Calculated properties

With PBE, we obtain for orthorhombic samarium orthoaluminate a crystal density of 6.96 g cm⁻³ and an energy relative to the most stable decomposition products of -5 meV/atom. In experiments on it, the density is 7.18 g/cm³ (perovskite).
With PBE, we obtain for Sn2Ni2Ca (P21/m) a B0 of 78 GPa.